Q: What does r²SCAN with HSE06 band edges give for the Ca_i defect in orthorhombic dicalcium silicide (in the growth that favours it most) (remark: further charges may be stable)?
A: The formation energy for EF in the middle of the band gap is 2.17 eV.

Q: What does hybrid DFT (HSE06) give for the Ru_C defect in 4H-carborundum (site 2a at 0 0 0.19)?
A: The (-1/-2) charge transition level above the VBM is 2.92 eV and the (-1/-2) charge transition level below the CBM is 0.23 eV.

Task: estimate the hybrid DFT (HSE06) result for V_Hf-mediated Nb_Hf diffusion in polar orthorhombic hafnium(IV) oxide (3- charge state) (remark: The r2SCAN search in the smaller supercell gave a path whose top lies 0.3 eV above this path's highest saddle in that same cell; this method missed its lab check).
Answer: migration energy along the [0 0 1] direction 2.64 eV

Task: estimate the r²SCAN with HSE06 band edges result for the Ge_Sb defect in half-Heusler PtSbSc (in the growth that favours it most).
Answer: defect formation energy ΔHD,q (q = 0, EF = EV) 0.07 eV and defect formation energy ΔHD,q (q = -1, EF = EV) 0.09 eV

Q: What does DFT (r2SCAN) give for the (001) face of tetragonal sodium tetrahydroaluminate (terminated by 2 H over NaAl)?
A: The surface energy per unit area is 0.20 J/m^2.

Task: estimate the DFT (r2SCAN) result for the (110) face of CoCr4NiS8 (No. 216) (terminated by half a layer of S over half a layer of Cr, half a layer of S and NiCoCr2S4, from the bulk band edges).
Answer: conduction band minimum below the vacuum level 5.40 eV

Q: What does hybrid DFT (HSE06) give for C_Ga–B_Ga in GaN (gallium mononitride)?
A: The binding energy of the complex (positive if bound) for EF at the VBM is 0.99 eV, the binding energy of the complex (positive if bound) for EF at midgap is 0.61 eV, the binding energy of the complex (positive if bound) for EF at the CBM is 0.61 eV and the binding energy of the complex (positive if bound) for neutral defects is 0.61 eV.

Task: estimate the r²SCAN with HSE06 band edges result for the N_S defect in FePS (No. 14).
Answer: no. of unpaired e⁻ (charge +1) 2, no. of unpaired e⁻ (charge 0) 1 and no. of unpaired e⁻ (charge -1) 0.00

Q: What does DD-RSH-CAM give for F on O's site in ZrO2 (Pca21) (site 4a at 0.13 0.43 0.36) (remark: further charges may be stable)?
A: The ZPL position for hole capture by a center of charge 0 is 5.79 eV, the dFC (hole capture, initial charge state 0) is 1.04 eV, the average phonon energy ⟨ħω⟩ for hole trapping at a defect of charge 0 is 67 meV, the lower bound on the electron–phonon coupling strength (Huang–Rhys S) for hole capture at defect charge 0 is 15.5, the classical barrier for nonradiative hole capture in charge state 0 is 5.45 eV and the luminescence peak if a centre of charge 0 captures a hole radiatively is 4.75 eV.

Task: estimate the DFT (r2SCAN) result for Si in dilute solid solution in Cu3Au-type Ni3Pt (remark: it replaces Ni).
Answer: solution energy referenced to the solute chemical potential at saturation 0.30 eV and volume change 0.6 Å³ per solute atom

Q: What does r²SCAN with HSE06 band edges give for the Li_Ca defect in rock-salt calcium monosulfide (in the growth that favours it most) (remark: further charges may be stable)?
A: The defect formation energy ΔHD,q (q = +1, EF = EV) is 1.53 eV, the defect formation energy ΔHD,q (q = 0, EF = EV) is 1.42 eV and the defect formation energy ΔHD,q (q = -1, EF = EV) is 1.88 eV.

Task: estimate the r²SCAN+rVV10 with HSE06 band edges result for Ca on Ga's site in CaGa2Se4 (I422) (remark: further charges may be stable).
Answer: spectral width of the emission at T = 300 K (e⁻ capture, initial q = 0) 0.38 eV

Task: estimate the DFT (r2SCAN) result for CaAl2O4 (P21/m).
Answer: nearest-neighbour bond length d(Al–O) 1.88 Å and nearest-neighbour bond length d(Ca–O) 2.33 Å

Task: estimate the r²SCAN+rVV10 with HSE06 band edges result for the O_i defect in BiO(IO3) (bismuthyl iodate) (No. 29).
Answer: no. of unpaired e⁻ (charge +2) 0.00, no. of unpaired e⁻ (charge +1) 1, no. of unpaired e⁻ (charge 0) 0.00 and no. of unpaired e⁻ (charge -2) 0.00

Q: What does DFT (r2SCAN) give for the (100) face of O6Sb2W (No. 2) (terminated by O over Sb)?
A: The surface energy per unit area is 0.62 J/m^2.

Q: What does hybrid DFT (HSE06) give for the (11-1) face of F11FeNaZr2 (No. 12) (terminated by FeF2 over F, from the bulk band edges)?
A: The conduction band minimum below the vacuum level is 2.34 eV.

Q: What does hybrid DFT (HSE06) give for the (131) face of MgSn5Te6 (No. 12) (terminated by Te over MgSn5Te4, from the bulk band edges)?
A: The ionization potential (IP) is 4.08 eV.

Task: estimate the hybrid DFT (HSE06) result for the (0001) surface of hexagonal GeSb2Te4 (R-3m) (ending in Te over Sb, from the bulk band edges).
Answer: ionization potential (IP) 4.65 eV

Q: What does DFT (r2SCAN) give for a configurationally random alloy of PdTe1−xBix (x = 0.75) (No. 194)?
A: The volume is 22.4 Å^3/atom.

Q: What does hybrid DFT (HSE06) give for the Br_Se defect in PtSeSn (No. 29) (remark: further charges may be stable)?
A: The (+1/0) charge transition level above the VBM is 0.64 eV and the (+1/0) charge transition level below the CBM is 0.00 eV.

Task: estimate the r²SCAN with HSE06 band edges result for O vacancy in beta-Ca2SiO4 (P21/c) (site 4e at 0.15 0.17 0.14).
Answer: (+2/0) charge transition level above the VBM 3.70 eV, (+2/0) charge transition level below the CBM 2.94 eV, (0/-1) charge transition level above the VBM 6.14 eV and (0/-1) charge transition level below the CBM 0.50 eV

Task: estimate the DFT (r2SCAN) result for the (11-1) face of strontium acetylide-II (terminated by Sr over C, from the bulk band edges).
Answer: ionization potential (IP) 3.82 eV

Task: estimate the DD-RSH-CAM result for the Au_Sn defect in rutile tin(IV) oxide (remark: further charges may be stable).
Answer: FWHM at 300 K of the luminescence from hole capture by a centre of charge 0 0.72 eV

Q: What does r²SCAN+rVV10 give for the (001) face of Ag2HgSe2SnTe2 (No. 5) (terminated by half a layer of Hg over Te)?
A: The mean specific surface energy is 0.35 J/m^2 and the mean tensile surface stress τ (in-plane average) is 0.3 N/m.